{"formula": "AlSb", "sg": "F-43m, No. 216", "case": "primary knock-on aluminum atom, bonded to 4 Sb, 144-atom cell at 0 K, kicked along [-1 -0.72 0.65], 11° from pointing at a bonded neighbour, on a line that passes 0.5 Å from the Sb atom 2.6 Å ahead", "xc": "r2SCAN molecular dynamics", "remark": "not checked against measurements; run without spin, though a magnetic state lies lower", "energy stored in the relaxed damage (after a recoil of 18.8 eV) [eV]": 4.35}